Calculated properties

[SevenNet-0 (machine-learned potential)] Mg6ZnO7 (I4/mmm): elastic modulus C44 = 99.45 GPa, Poisson's ratio (Hill) = 0.248, longitudinal wave velocity of the polycrystalline aggregate = 8.034 km/s, S-wave velocity of the polycrystalline material = 4.648 km/s, Debye temperature from elastic constants = 719.8 K
[HSE] monoclinic CoAl7 (P2/m): calculated band gap = 0.00 eV
[GGA-PBEsol] rhombohedral ordered GaP0.2As0.2Sb0.6 (R3m), +0.8% equibiaxial strain in (10-10): calculated band gap = 0.00 eV
[HISS] body-centered cubic sulfur hexafluoride, at 4 GPa: calculated smallest direct gap = 10.93 eV
[HSE] MgCdZn2Se2S2 (C2), -2.25% biaxial strain in the (001) plane, other dimensions held: lowest zone-center optical phonon frequency (negative if imaginary) = 64.32 cm^-1
[HSE] monoclinic MgZn2C3N6 (C2/m) (remark: doubtful: it includes the strain energy of another functional's geometry): mixing energy relative to MgCN2 and ZnCN2 in the R-3m structure = 0.460 meV per atom
[OFR2] Ti5W (P-1): formation energy from the elements = 0.02 eV/atom
[rSCAN] cubic NbW (Fd-3m): DOS near EF (about ±0.2 eV) = 0.646 states/eV per atom, Fermi velocity averaged over the Fermi surface = 7.343 10⁵ m/s
[HSE] InGa3As3Sb (Pm): lowest zone-center optical phonon frequency (negative if imaginary) = 45.71 cm^-1
[r²SCAN] orthorhombic GaAl5P6 (Pmm2): cell volume per atom = 20.5 A^3/atom
[GGA-PBEsol] monoclinic Mo3Ni2 (C2/m): DOS near EF (about ±0.2 eV) = 0.519 states/eV per atom
[HSE] tetragonal Nb4Co4Ga2BiSb (I-4): highest Gamma-point phonon wavenumber of the calculated cell = 296.5 cm^-1, mixing energy relative to Nb2Co2GaSb and Nb2Co2GaBi in the I-42d structure = 1.733 meV per atom
[HSE] Mo4Si3Ge (C2/m): calculated band gap = 0.00 eV
[DFT-LDA] orthorhombic titanium orthosilicate (Cmmm): formation energy from the elements = -3.24 eV/atom
[GGA-PBEsol] cristobalite-type boron arsenate (I-4), +1.2% equibiaxial strain in (110): calculated band gap = 4.35 eV
[PET-OMat-S (machine-learned potential)] Nb2AlC MAX phase: cell volume per atom = 14.8 A^3/atom
[PET-OMat-S (machine-learned potential)] rhombohedral ordered PbS0.2Se0.6Te0.2 (R3m): formation energy from the elements = -0.53 eV/atom
[GGA-PBEsol] trigonal CaSn2Te3 (P-3m1): cell volume per atom = 31.5 A^3/atom
[GGA-PBEsol] tetragonal Li2GaScO4 (I-4): elastic modulus C33 = 127.4 GPa, elastic modulus C44 = 52.86 GPa, Poisson's ratio (Hill) = 0.323
[HSE06+D3(BJ)] 3R-niobium disulfide, -0.5% equibiaxial strain in (0001): lowest zone-center optical phonon frequency (negative if imaginary) = 239.5 cm^-1
[r²SCAN] SrCaIr4Ge4 (Cmmm), +1% biaxial strain in the (001) plane: lowest zone-center optical phonon frequency (negative if imaginary) = 76.21 cm^-1
[r²SCAN] monoclinic MgAgGaSe3 (Cm) (remark: doubtful): average κL at room temperature = 2.114 W/m·K, Tr(κL)/3 at room temperature with zero isotopic mass variance = 2.133 W/m·K
[HSE] tetragonal MgTiGa2 (P4/mmm), uniaxial strain ε = -0.8% along [001]: lowest zone-center optical phonon frequency (negative if imaginary) = 150.2 cm^-1
[PET-MAD-S 1.6+D3(BJ) (machine-learned potential)] monoclinic Te2AsPCl2 (Pm): cell volume per atom = 26.7 A^3/atom